Calculated properties

With r2SCAN+rVV10, we obtain for TiGe2(010) grown on NdN(100) a shortest interatomic distance across the interface of 1.89 Å and an interface dipole Δ of 2.03 eV. Calculations on TiO2(100) (P42/mnm) grown on AlInP2(001) [zincblende (100)] with r2SCAN+rVV10 yield a separation work of 0.41 J m⁻², a shortest interatomic distance across the interface of 2.17 Å and an interface dipole Δ of 0.97 eV. With r2SCAN+rVV10 with HSE06 band edges, we obtain for Fm-3m Co2MnGe(110) on P-43m Cu3TaSe4(110) (remark: this method failed a lab check: a barrier's change between two metals on one substrate) an electron barrier height of 1.09 eV and a hole barrier height of 1.31 eV. Calculations on W(110) on LaOCl(001) (matlockite structure) with r2SCAN+rVV10 with HSE06 band edges yield an electron barrier height of 1.61 eV. Calculations on AlB2-type YSi2(10-10) grown on Bi4Si3O12(110) with r2SCAN+rVV10 (remark: this method failed a lab check: work of separation) yield a separation work of 1.13 J m⁻². Calculations on the junction between NaTaO3 and KTaO3, strained to AgTa0.75Nb0.25O3 (001) with a dielectric-dependent hybrid + SOC (remark: this method failed a lab check: barrier for electrons) yield an electron barrier from NaTaO3 into KTaO3 of -0.470 eV. With r2SCAN with hybrid band edges, we obtain for an a-Al0.8Ta0.2O1.03N0.44/4H-SiC gate stack (remark: a learned potential made the glass) a valence-band offset ΔE_v (hole barrier) of 1.588 eV. With r2SCAN+rVV10, we obtain for tetragonal ZrO2(101) grown on 1L-ZrS2 (remark: this method missed its lab check) a bulk static dielectric constant of the film material along the film normal of 49.9 and a surface-normal component of the film material's bulk electronic dielectric tensor of 5.11. Calculations on the hexagonal Si3N4(10-10)/Bi2Te2S(0001) interface with r2SCAN+rVV10 with HSE06 band edges yield a hole barrier from Si3N4 into Bi2Te2S of -1.21 eV. With r²SCAN, we obtain for an a-Si0.7In0.3O1.85/4H-SiC gate stack (remark: a learned potential made the glass) a gate insulator density ρ_ins of 3.319 g/cm3 and a relative permittivity of the insulating film at optical frequencies of 2.547. With r2SCAN+rVV10, we obtain for La2Si2O7(001) grown on WC(10-10) (remark: this method missed its lab check) a bulk static dielectric constant of the film material along the film normal of 10.7 and a surface-normal component of the film material's bulk electronic dielectric tensor of 3.27. With r2SCAN with hybrid band edges, we obtain for an a-Ta0.9La0.1O2.4/Si gate stack (remark: a learned potential made the glass; this method failed its lab check) a conduction-band offset ΔE_c (Ta0.9La0.1O2.4 relative to Si) of 0.774 eV and a valence-band offset ΔE_v (hole barrier) of 3.682 eV. Calculations on Bi(0001)/orthorhombic BaTiO3(010) with r2SCAN+rVV10 with HSE06 band edges (remark: this method failed a lab check: a barrier's change between two metals on one substrate) yield an electron barrier height of 0.57 eV and a hole barrier height of 2.95 eV. With a dielectric-dependent hybrid + SOC, we obtain for the junction between LaLuO3 and SrSnO3, strained to PbSnO3 (001) (remark: this method failed a lab check: barrier for electrons) an electron barrier from LaLuO3 into SrSnO3 of -3.416 eV. With r2SCAN+rVV10, we obtain for Pnnm RuSb2(110) on P3121 Se(10-10) a separation work of 0.81 J m⁻², a shortest interatomic distance across the interface of 2.41 Å and an interface dipole Δ of 0.09 eV. With r²SCAN, we obtain for PdTe on 6H-SiC(0001) an interface energy per unit area of 0.97 J m⁻². Calculations on Fm-3m Th(110) on P3112 V6C5(0001) with r2SCAN+rVV10 yield a separation work of 3.43 J m⁻², a shortest interatomic distance across the interface of 2.52 Å and a V_CPD of -2.34 eV. With a dielectric-dependent hybrid + SOC, we obtain for the junction between β-Al0.25In0.25Ga1.5O3 and β-(Al0.25Ga0.75)2O3, strained to β-Ga2O3 (001) (remark: this method failed a lab check: barrier for holes) a hole barrier from β-Al0.25In0.25Ga1.5O3 into β-(Al0.25Ga0.75)2O3 of 0.008 eV. With r2SCAN+rVV10, we obtain for Mo2C(101) grown on Sb2Te2Se(0001) a shortest interatomic distance across the interface of 2.70 Å and an interface dipole Δ of -0.67 eV. Calculations on an a-Al0.6Dy0.4O1.5/GaN gate stack with r2SCAN with hybrid band edges (remark: a learned potential made the glass; 4f levels left out) yield a valence-band offset ΔE_v (hole barrier) of 1.274 eV. With r2SCAN+rVV10, we obtain for Pd(111) on IrSi(011) (MnP structure) (remark: this method failed its lab check) an ideal work of separation (W_sep) of 3.65 J m⁻², a work of adhesion (limited to the metal's work of cohesion) of 3.65 J m⁻² and a Young contact angle θ_Y of 22 degrees. With r2SCAN+rVV10, we obtain for ZrN(100) grown on NaLuS2(0001) a shortest interatomic distance across the interface of 2.30 Å and an interface dipole Δ of 1.46 eV. With r2SCAN+rVV10, we obtain for cubic ZrO2(111) grown on Ag2GeS3(100) a separation work of 0.40 J m⁻², a shortest interatomic distance across the interface of 2.38 Å and an interface dipole Δ of -0.20 eV. With r2SCAN+rVV10, we obtain for BeTe(110) grown on AlInAs2(100) [zincblende (110)], coincidence cell 2 a separation work of 1.45 J m⁻², a shortest interatomic distance across the interface of 2.23 Å and an interface dipole Δ of -0.10 eV.